r²SCAN molecular dynamics predicts that the recoil ejection of SiCl2 from the surface of rearranged form of amorphous SiO2 with OH, then modified (added HCl: 4.1 per nm²) (kick along the outward normal to the group SiCl2 as a whole, which has 2 Si-O bonds to the surface and whose Si lies 2.29 Å below the highest atom, 1.45 nm² cell at 0 K) (remark: not checked against measurements; a learned potential made the glass) has a residual outward E_trans of escaped SiO (est., E_recoil = 24.4 eV) of 0.26 eV, a residual outward E_trans of escaped SiCl2O (est., E_recoil = 26.05 eV) of 7.48 eV and a residual outward E_trans of escaped SiOCl2 (est., E_recoil = 35.43 eV) of 16.38 eV.